Within optB88-vdW, orthorhombic BaIr in Pnma is found to have a density of states within about 0.4 eV of the Fermi level of 0.578 states/eV per atom.

ilmenite-type magnesium metagermanate was studied in hybrid DFT (HSE06), where its lattice constant a equals 4.936 Å, its lattice constant c equals 13.74 Å, its density equals 4.981 g/cm³, its mean distance to the nearest neighbour equals 1.891 Å and its mean distance from Ge to its 6 nearest neighbours equals 1.902 Å. Measurements on it find a = 4.936, c = 13.76 Å (ilmenite) and a density of 4.97 g/cm³ (ilmenite).

Sb substituting for Cr in WCrMn4 in F-43m (1 in 4) was studied in DFT (LDA), where its density of states within about 0.4 eV of the Fermi level equals 1.363 states/eV per atom.

A (10-10) slab of hexagonal Ga3MnY2 in P63/mmc (slab thickness = 9.5 Å) was studied in HSEsol, where its work function equals 3.16 eV.

tetragonal Nb6Ta in I4/mmm was studied in DFT (r2SCAN), where its lattice constant a equals 3.303 Å and its lattice constant c equals 23.13 Å.

A neutral Hf-on-Zr antisite in HfZrO2Se2 in Pmm2 (24-atom cell, from the pure elements) was studied in DFT-PBEsol (remark: doubtful), where its formation energy equals -0.13 eV.

A nanosheet of monoclinic MoS10Ta2W2 in Cm (1 monolayer) was studied in r2SCAN+SOC (remark: doubtful: it includes the strain energy of another functional's geometry), where its formation energy equals -1.04 eV per atom.

A neutral vacant aluminum site (next to 8 Al and 4 V) in tetragonal Al6NbV in P4/mmm (32 atoms per supercell) was studied in PBEsol+DMFT, where its largest lasting moment of a d shell in the paramagnet equals 0.470 μB and its largest instantaneous moment of a d shell equals 1.956 μB.

Within DFT (r2SCAN), neutral tantalum on the sodium site (4-fold site) in orthorhombic NaTaO3 (sodium tantalum oxide) in Cmcm (40 atoms per supercell) (remark: doubtful: the moment doesn't fit the electron count, so bands are partly filled on this k-mesh) is found to have a calculated widest gap near the Fermi level of 2.747 eV and a calculated gap between filled and empty levels of 0.000 eV. In the lab, undoped NaTaO3 (orthorhombic, Pnma) shows a band gap of 4.1 eV (direct).

Within DFT (r2SCAN), a (110) slab of monoclinic Ag3Au2Pd2 in C2/m (slab thickness = 7.3 Å) is found to have a calculated band gap of 0.00 eV.

The (100) surface of LaFeCN in P4/nmm (9.0 Å film) was studied in DFT (r2SCAN), where its mean distance to the nearest neighbour equals 1.834 Å, its distance between the film's outermost nuclei equals 7.360 Å and its shortest distance between two atoms equals 1.344 Å.

Within AM05, N substituting for C (next to 1 Si and 3 W) in NbWSi2C4 in P3m1 (1 in 16) (remark: doubtful: it includes the strain energy of another functional's geometry) is found to have a substitution energy of -1.94 eV.